Calculated properties

Calculations on the magnesium silver antimonide Mg₅Ag₂Sb₄ [I4̄] with DFT-r2SCAN yield a bulk modulus K of 44 GPa.